DFT results

compound & space group & system & theory & remark & result & experiment \\
\hline
Ba2TiSnO6 & P4/mmm & +2.4% uniaxial strain along [001] & SCAN & - & theoretical minimum direct energy gap 3.196 eV & - \\
MgFe3Se4 & P-4m2 & spin-unpolarized & r2SCAN meta-GGA & - & N(E) within ~0.4 eV of EF 0.931 states/eV per atom & - \\
Tl2CO3 & P6_3/mcm & - & r2SCAN meta-GGA & - & ΔHf -1.18 eV per atom & Tl2CO3 (monoclinic, C2/m): formation enthalpy -699 kJ/mol (298 K) \\
Na4SnO4 & P-1 & ε_[001] = +1%, uniaxial & DFT (PBE) & - & theoretical minimum direct energy gap 2.121 eV & - \\
Cr3Nb3C4 & P-3m1 & P = 5 GPa & MACE-MPA-0 (machine-learned potential) & - & mean atomic volume 11.5 Å³/atom & - \\
In2B2P3As & Pmm2 & +1.5% biaxial strain parallel to (100) & DFT (PBEsol) & - & mean atomic volume 18.4 Å³/atom & - \\
MgNiFe4O8 & R3m & - & WC & - & N(E) within ~0.4 eV of EF 0.411 states/eV per atom; degree of spin polarisation around EF -14.77 %; largest atomic spin magnetic moment 3.824 μB & - \\
Mn3SSe2 & C2/m & - & DFT (PBE) & doubtful & me* 1.06 m_e & - \\
CdZn2 & P6/mmm & - & revPBE & doubtful & ⟨vF⟩ 12.93 10⁵ m/s & - \\
Li2TaNbO6 & R3 & - & r2SCAN meta-GGA & doubtful & me* 1.31 m_e & - \\
SnGe2SiO8 & P3 & at 15 GPa & DFT (PBE) & - & theoretical minimum direct energy gap 3.265 eV & - \\
PdTa2S4Se2 & - & sheet, +1% in-plane biaxial strain & DFT (PBE) & - & WF 5.50 eV & - \\